Computed values

## TiBa2OS3 (Immm, orthorhombic)
GGA-PBEsol results
remark: doubtful
average high-frequency dielectric constant: 8.590
long-wavelength index of refraction (isotropic average): 2.931

## shirokshinite (K0.5Na0.5MgSi2O5F), -4.5% uniaxial strain along [100]
r2SCAN+D3(BJ) results
average high-frequency dielectric constant: 2.375
long-wavelength index of refraction (isotropic average): 1.541

## ordered Mg0.5Zn0.5S0.5Se0.5 (R3m, rhombohedral)
r2SCAN+D3(BJ) results
average high-frequency dielectric constant: 4.918
long-wavelength index of refraction (isotropic average): 2.218
extraordinary minus ordinary refractive index: -0.043

## Li3SbS4 (lithium tetrathioantimonate) (P-43m, cubic), +0.5% biaxial strain in the (001) plane
LDA results
remark: doubtful
average high-frequency dielectric constant: 4.625
long-wavelength index of refraction (isotropic average): 2.151

## CdTlAsCl6 (P312, trigonal), on the lattice of TlCdSbCl6
r²SCAN results
average high-frequency dielectric constant: 3.516
long-wavelength index of refraction (isotropic average): 1.875
extraordinary minus ordinary refractive index: -0.106

## PtSr2O4 (Imma, orthorhombic)
GGA-PBEsol results
remark: doubtful
average high-frequency dielectric constant: 5.026
average lattice thermal conductivity at 300 K: 6.240 W/(m K)
directionally averaged lattice thermal conductivity at 300 K without isotope scattering: 6.260 W/(m K)
long-wavelength index of refraction (isotropic average): 2.242

## TiNa2TeO6 (R3, rhombohedral)
r2SCAN+D3(BJ)-ATM results
average high-frequency dielectric constant: 3.590
long-wavelength index of refraction (isotropic average): 1.895
extraordinary minus ordinary refractive index: -0.351

## AuAg3Li4S4 (C2/m, monoclinic)
EV93 results
average high-frequency dielectric constant: 5.250
long-wavelength index of refraction (isotropic average): 2.291

## ordered ZnS0.5Se0.25Te0.25 (I-42m, tetragonal)
GGA-PBEsol results
remark: doubtful
average high-frequency dielectric constant: 7.261
average lattice thermal conductivity at 300 K: 12.84 W/(m K)
basal-plane (⊥ c) lattice thermal conductivity at T = 300 K: 13.51 W/(m K)
lattice thermal conductivity κL along c at 300 K: 11.50 W/(m K)
directionally averaged lattice thermal conductivity at 300 K without isotope scattering: 13.36 W/(m K)
long-wavelength index of refraction (isotropic average): 2.695

## AlZnAsS (R3m, rhombohedral)
GGA-PBEsol results
remark: doubtful
average high-frequency dielectric constant: 7.744
long-wavelength index of refraction (isotropic average): 2.783

## MgCaLi2Br4Cl2 (P1, triclinic)
GGA-PBEsol results
average high-frequency dielectric constant: 3.337
long-wavelength index of refraction (isotropic average): 1.827

## CaP4 (P21/c, monoclinic)
GGA-PBEsol results
remark: doubtful
average high-frequency dielectric constant: 9.547
long-wavelength index of refraction (isotropic average): 3.090

## InLi2RbBr4Cl2 (P-1, triclinic)
GGA-PBEsol results
average high-frequency dielectric constant: 2.974
long-wavelength index of refraction (isotropic average): 1.724

## WBaSe4 (I41/amd, tetragonal), +2% biaxial strain in the (001) plane
GGA-PBEsol results
remark: doubtful
average high-frequency dielectric constant: 5.644
long-wavelength index of refraction (isotropic average): 2.376

## Rb3LuBr4Cl2 (P-1)
r²SCAN results
average high-frequency dielectric constant: 2.564
long-wavelength index of refraction (isotropic average): 1.601

## InAlMo2O8 (P-3m1)
r²SCAN results
average high-frequency dielectric constant: 3.489
long-wavelength index of refraction (isotropic average): 1.868
extraordinary minus ordinary refractive index: -0.090